{"formula": "surface reaction Al(CH3)2F_ads → Al(CH3)F_ads + CH3_ads over Mo(111)", "xc": "optB88-vdW//rev-vdW-DF2", "remark": "this method puts whole depositions too far uphill", "reaction energy for separately adsorbed reactants and products [eV]": 0.15}
{"formula": "surface dissociation step PF3* + * → PF2* + F* on Al/Rh-terminated RhAl(110)", "xc": "r²SCAN+rVV10//rev-vdW-DF2", "remark": "not checked against measurements", "reaction energy for separately adsorbed reactants and products [eV]": -0.13}
{"formula": "the reaction SiH2Cl2* → SiHCl2* + H* on Si-terminated NbSi2(10-12)", "xc": "optB88-vdW//rev-vdW-DF2", "remark": "not checked against measurements", "reaction energy for separately adsorbed reactants and products [eV]": -0.50}
{"formula": "surface reaction CH2C(C)O_ads → CH2_ads + CCO_ads over Ru(0001)", "xc": "optB88-vdW//rev-vdW-DF2", "remark": "not checked against measurements", "reaction energy for separately adsorbed reactants and products [eV]": -0.24}
{"formula": "(001)-(2×1) surface of Si, clean away from the reaction site", "case": "reaction SnH2* → SnH* + H* (decomposition of an adsorbed fragment; the group's H moves to a surface Si atom that is bonded to its site) bridging neighbouring atoms of two dimers in one row (Si and Si), 2.36 nm² cell", "xc": "RPBE//r²SCAN+rVV10", "remark": "not checked against measurements; a state with two lone dangling bonds may have a lower, spin-polarized form", "E_rxn [eV]": -0.63}
{"formula": "*Mo(OH)Cl4 → *MoOCl4 + *H on t-MoSi2(112) (tetragonal phase, Si-terminated)", "xc": "rev-vdW-DF2", "remark": "this method puts whole depositions too far uphill; the surface itself rearranges", "reaction energy for separately adsorbed reactants and products [eV]": 0.03}
{"formula": "bare α-MoO3(010)", "case": "ligand transfer O* + SOCl2 → O-SOCl* + Cl*, which hands Cl to a top Mo atom (originally bonded to 6 O), 1.29 nm² cell", "xc": "r²SCAN+rVV10", "remark": "not checked against measurements; the ligand ends on another atom; the slab may be too thin", "reaction energy from the separated reactants to the product, at the best site found [eV]": 0.46}
{"formula": "amorphous Si3N4 with surface densities of 4.3 NH2 and 4.3 NH per nm²", "case": "reaction N-H* + MoCl5 → N-MoCl4* + HCl at a full inhibitor layer of acetic acid (bound by AcOH + NH2* → C2H3O2* + NH3; 4.3 per nm²), 1.16 nm² cell", "xc": "rev-vdW-DF2//r²SCAN+rVV10", "remark": "not checked against measurements; its edge-sharing tetrahedra may be unusually reactive; one patch of a glass that a learned potential made; the by-product is still bonded; the slab has a lower form", "reaction energy from separated reactants to an intermediate with the byproduct still bound [eV]": -0.57}
{"formula": "the reaction Ir(hfac)* → Ir(CF3C(O)CC(CF3)O)* + H* on Ir(211)", "case": "hfac: hexafluoroacetylacetonate", "xc": "r²SCAN+rVV10//rev-vdW-DF2", "remark": "this method puts whole depositions too far uphill", "reaction energy for separately adsorbed reactants and products [eV]": -0.14}
{"formula": "surface reaction CH2C(O)CHCO_ads → CH2C(CH)O_ads + CO_ads over Rh(111)", "xc": "optB88-vdW//rev-vdW-DF2", "remark": "not checked against measurements", "reaction energy for separately adsorbed reactants and products [eV]": -0.23}
{"formula": "pristine Si0.5Ge0.5(100) with tilted dimers in a p(2×2) arrangement", "case": "reaction Ge2H6 → GeH3* + GeH3*, 1.22 nm² cell", "xc": "optB88-vdW//r²SCAN+rVV10", "remark": "not checked against measurements; one random arrangement of the alloy", "adsorbed-product state energy with respect to the isolated reactants [eV]": -1.94}
{"formula": "reaction Ni(CH2CHCH2)(Cp)* + H* → Ni(Cp)* + CH3CHCH2* on Ni/Si-terminated NiSi(111)", "xc": "r²SCAN+rVV10//rev-vdW-DF2", "remark": "this method puts whole depositions too far uphill", "reaction energy for separately adsorbed reactants and products [eV]": -2.17}
{"formula": "CH3C(N)CHO* → CH3C(CH)N* + O* on Cu(111)", "xc": "optB88-vdW//rev-vdW-DF2", "remark": "not checked against measurements", "reaction energy for separately adsorbed reactants and products [eV]": 1.05}
{"formula": "a-SiO2 with a surface OH coverage of 4.1 per nm²", "case": "reaction [C11H19O2]* + HfCp(NMe2)3 → NMe2* + [C11H19O2]Hf(C5H5)(NMe2)2* (HfCp(NMe2)3 = (cyclopentadienyl)tris(dimethylamido)hafnium) at a full inhibitor layer of 2,2,6,6-tetramethyl-3,5-heptanedione (enol) (bound by Hthd + OH* → C11H19O2* + H2O; 1.4 per nm²), less one molecule per cell,, 1.45 nm² cell", "xc": "optB88-vdW//r²SCAN+rVV10", "remark": "not checked against measurements; one patch of a glass that a learned potential made; other bonds change too; the slab has a lower form", "adsorbed-product state energy with respect to the isolated reactants [eV]": -2.36}
{"formula": "decomposition of adsorbed Ir(CO)2 to adsorbed Ir(CO) and adsorbed CO on Al/Ir-terminated IrAl(110)", "xc": "RPBE//rev-vdW-DF2", "remark": "this method puts whole depositions too far uphill", "reaction energy for separately adsorbed reactants and products [eV]": 0.02}
{"formula": "clean W(110)", "case": "reaction C3H7Si* → C3H7* + Si* at a full inhibitor layer of trichloro(propyl)silane (bound by Si(nPr)Cl3 → SiC3H7* + 3 Cl*; 1.3 per nm²), 1.48 nm² cell", "xc": "rev-vdW-DF2//r²SCAN+rVV10", "remark": "r2SCAN+rVV10 missed its lab check on layers' densities and losses; the products may lie far above their lowest places", "reaction energy excluding product desorption [eV]": 1.24}